When the reaction Mo((CH3)3CN)2(CH3)Cl* + H* → Mo((CH3)3CN)2Cl* + CH4* on Mo(110) is calculated with RPBE//rev-vdW-DF2 (remark: this method puts whole depositions too far uphill; a ligand is bound by another atom than usual), the reaction energy at infinite separation of the adsorbed species is -0.38 eV.
When the reaction SiH(NMe2)3 → Si(NMe2)3* + H* (SiH(NMe2)3 = tris(dimethylamino)silane) at a full inhibitor layer of aniline (bound by aniline → C6H6N* + ½ H2; 1.9 per nm²) on clean Ru(0001) (1.57 nm² cell) is calculated with optB88-vdW//r2SCAN+rVV10 (remark: not checked against measurements), the ΔEr for forming the adsorbed products from the non-interacting reactants is -0.88 eV.